1. Si(111)–CH3 (one Si–CH3 bond on each surface Si), surface Si atom (bonded to 3 Si, and to O of the adsorbate; 2.7 Å below the adsorbate-free surface's top heavy atom) beside reacted H2O2 (split into H2O (with no bond to the surface) and O (on Si)), coverage 0.87 × 10¹⁴ cm⁻²: HSE06 ΔSCF on r2SCAN+rVV10 geometries (remark: other products may be lower) Si 2p3/2 BE (vs. E_vac of the adsorbate-free surface, one-point calibration to experiment) 103.68 eV, XPS chemical shift of Si 2p3/2 from the substrate component 0.53 eV
2. dried amorphous SiO2, with strained, exposed Si and 1.4 free OH per nm², Si atom (in C4H12NSi; bonded to 2 H and N, and to O of the surface) of reacted SiH2(NEt2)2 (split into C4H12NSi (on O) and C4H10N (on Si)), coverage 0.69 per nm²: HSE06 ΔSCF on r2SCAN+rVV10 geometries (remark: its lab check passed, but had no case like this; one small patch, and a learned potential made the glass; the surface is metastable, as it has a lower form; other products may be lower) Si 2p3/2 BE (vs. E_vac of the adsorbate-free surface, one-point calibration to experiment) 107.27 eV, XPS chemical shift of Si 2p3/2 from the substrate component -1.58 eV
3. amorphous Si3N4 with 4.3 F and 4.3 NH per nm², surface Si atom (bonded to F and 3 N; 1.5 Å below the surface's top heavy atom; one of 4 alike): PBEsol ΔSCF on r2SCAN+rVV10 geometries (remark: its lab check passed, but had no case like this; one small patch, and a learned potential made the glass; the surface is metastable, as it has a lower form) vacuum-referenced Si 2p3/2 core-level binding energy calibrated against one experimental peak 107.78 eV, XPS chemical shift of Si 2p3/2 from the substrate component 0.93 eV
4. clean NiSi(010) surface (indexed in Pnma with b as the shortest axis), Si atom (in SiH3; bonded to 3 H, and to 2 Ni and Si of the surface) of reacted SiH4 (split into SiH3 (on Ni and Si) and H (on Si)), coverage 0.89 × 10¹⁴ cm⁻²: PBEsol ΔSCF on r2SCAN+rVV10 geometries (remark: its lab check passed, but had no case like this; the thin slab distorts; the surface is metastable, as it has a lower form; other products may be lower) binding energy of the Si 2p3/2 photoemission line (zero at the Fermi level, calibrated using one measured line) 100.18 eV, XPS chemical shift of Si 2p3/2 from the substrate component 0.41 eV